[DFT-HSE06] Fr2MgF4 (space group I4/mmm), (100) facet, film thickness 10.5 Å: mean distance to the nearest neighbour = 2.287 Å, distance between the film's outermost nuclei = 8.549 Å, shortest distance between two atoms = 1.914 Å